When a neutral Zn vacancy (site 3 of 3) in ZnO [R3m] (supercell of 24 atoms, under oxygen-rich conditions) is calculated with PBEsol, the formation energy is 2.56 eV.
We ran LAK on a neutral Li interstitial in Pb2ZrTiO6 [P4mm] (30-atom cell, from the pure elements) (remark: doubtful: it includes the strain energy of another functional's geometry) and found that its formation energy is 0.23 eV.